Calculated properties

SrMgNi4 (F-43m, cubic)
functional: r2SCAN
Dsw: 754 meV Å²
micromagnetic exchange stiffness: 5.0 pJ/m

MoNi5 (P-62m)
functional: r2SCAN
Dsw: 206 meV Å²
micromagnetic exchange stiffness: 0.91 pJ/m

CaNi4Zn (P-6m2, hexagonal)
functional: r2SCAN
Dsw: 400 meV Å²
micromagnetic exchange stiffness: 2.3 pJ/m

PbCrO3 (Pm-3m, cubic)
functional: r2SCAN
Dsw: 233 meV Å²
micromagnetic exchange stiffness: 3.3 pJ/m

Ag2Mg2F7 (Fd-3m, cubic)
functional: r2SCAN
Dsw: 434 meV Å²
micromagnetic exchange stiffness: 1.3 pJ/m

RhPd5Pt6 (Immm)
functional: r2SCAN
Dsw: 556 meV Å²
micromagnetic exchange stiffness: 6.6 pJ/m

antiperovskite MgNi3C
functional: r2SCAN
Dsw: 167 meV Å²
micromagnetic exchange stiffness: 0.70 pJ/m

Y2RhSi2 (C2/m, monoclinic)
functional: r2SCAN
Dsw: 739 meV Å²
micromagnetic exchange stiffness: 1.8 pJ/m

Rb3LiMn2Br9 (P-3m1, trigonal)
functional: r2SCAN
Dsw: 180 meV Å²
micromagnetic exchange stiffness: 1.5 pJ/m

K8O4Br (C2/m, monoclinic)
functional: r2SCAN
Dsw: 93 meV Å²
micromagnetic exchange stiffness: 0.09 pJ/m

Cu3MgNi4O12 (Im-3, cubic)
functional: r2SCAN
Dsw: 765 meV Å²
micromagnetic exchange stiffness: 5.1 pJ/m

Pd4Pt4Au (I4/mmm)
functional: r2SCAN
Dsw: 571 meV Å²
micromagnetic exchange stiffness: 4.9 pJ/m

Ti3Ni2IrAl3 (P-62m, hexagonal)
functional: r2SCAN
Dsw: 186 meV Å²
micromagnetic exchange stiffness: 1.0 pJ/m

BaLaIrO6 (P312)
functional: r2SCAN
Dsw: 215 meV Å²
micromagnetic exchange stiffness: 1.1 pJ/m

V2CoB2 (P4/mbm)
functional: r2SCAN
Dsw: 556 meV Å²
micromagnetic exchange stiffness: 12 pJ/m

RbPtTeO6 (P312, trigonal)
functional: r2SCAN
Dsw: 21 meV Å²
micromagnetic exchange stiffness: 0.06 pJ/m

Sc2Sb (I4/mmm, tetragonal)
functional: r2SCAN
Dsw: 405 meV Å²
micromagnetic exchange stiffness: 3.2 pJ/m

La2Mg4FePt (Amm2, orthorhombic)
functional: r2SCAN
Dsw: 779 meV Å²
micromagnetic exchange stiffness: 3.5 pJ/m

Ba2InRhO6 (Fm-3m, cubic)
functional: r2SCAN
Dsw: 315 meV Å²
micromagnetic exchange stiffness: 1.8 pJ/m

ScCo4Si2 (P42/mnm)
functional: r2SCAN
Dsw: 515 meV Å²
micromagnetic exchange stiffness: 13 pJ/m

Ba3SrPt2O9 (P-3m1)
functional: r2SCAN
Dsw: 460 meV Å²
micromagnetic exchange stiffness: 1.7 pJ/m

CaAg2RhF8 (P2/m, monoclinic)
functional: r2SCAN
Dsw: 191 meV Å²
micromagnetic exchange stiffness: 0.46 pJ/m

RhGeO4 (I4_1md, tetragonal)
functional: r2SCAN
Dsw: 107 meV Å²
micromagnetic exchange stiffness: 0.72 pJ/m

Ba3MgSn2O9 (P-3m1, trigonal)
functional: r2SCAN
Dsw: 904 meV Å²
micromagnetic exchange stiffness: 3.4 pJ/m